First-principles data

r²SCAN gives the Ga5AgCa6 (100) surface (Cmmm, no. 65) (7.7 Å slab) (remark: doubtful: it includes the strain energy of another functional's geometry) a surface energy of 0.79 J/m².
HSE predicts that the MnSrF6 (11-20) surface (R-3m, no. 166) (10.7 Å slab) has an E_vac − E_VBM of 10.71 eV.
HSE12s predicts that neutral Bi(In) in BiIn2Mg (P4/mmm, no. 123) (cell size N_atoms = 32) has an electronic DOS in a window of about ±0.4 eV centered on the Fermi energy of 0.385 states/eV per atom.
r²SCAN predicts that CrPdPt3 (Cm) has a B_0 of 216 GPa.
r²SCAN predicts that neutral B(i) in Cu2Ni (P-3m1, no. 164) (cell size N_atoms = 27) has a largest atomic shift in the host crystal of 0.156 Å.
r2SCAN+D3(BJ)-ATM gives the (100) surface of CaCuSn (P4/nmm) (11.1 Å film) an electronic DOS in a window of about ±0.2 eV centered on the Fermi energy of 0.346 states/eV per atom.
r²SCAN predicts that neutral S(Mg) in Co3CrMg2S8 (R-3m, no. 166) (28-atom cell, μ_i = μ_i(pure element)) (remark: not the ground state) has a formation energy E_f of 4.58 eV.
HSE predicts that the (100) surface of BeCu2Br4 (I-42m) (8.4 Å film) has a calculated direct gap E_g,dir of 4.045 eV.
LDA predicts that a (100) film of Sn2AgRh2 (~11 Å thick, indexed on the ordered crystal's axes) has a WF of 4.61 eV.
HSE predicts that a (11-20) film of Cu2CeLiP2 (roughly 8 angstroms thick) (remark: doubtful) has an electron affinity (EA) of 3.32 eV.
LC-ωPBE gives Zr(Ba) (6-fold site) in gurimite (barium orthovanadate) (16.7% Zr-doped) a total magnetic moment per cell of 2 Bohr magnetons.
GGA-PBEsol gives a (110) film of In2Te (~12 Å thick, outermost In replaced by Au) a calculated bandgap energy of 0.00 eV.
MACE-MPA-0 (machine-learned potential) predicts that In5ScN6 (Pmm2) has a B_0 of 111 GPa.
mBEEF gives the MgRb2Cl2I2 (100) surface (I4/mmm, no. 139) (12.7 Å slab) an E_vac − E_VBM of 5.79 eV.
GGA-PBEsol predicts that N substituting for O (site 1 of 3) in Cs2CO3 (P21/c) (1 in 12) has a cell length a of 6.121 Å, a lattice constant b of 10.25 Å, a unit-cell edge length c of 8.055 Å, an average nearest-neighbor distance at the doped site of 1.320 Å and a relative change in volume per atom of 0.046 %.
r²SCAN gives the Sn2In5 (001) surface (C2/m, no. 12) (7.4 Å slab) (remark: doubtful) an electronic DOS in a window of about ±0.2 eV centered on the Fermi energy of 0.500 states/eV per atom.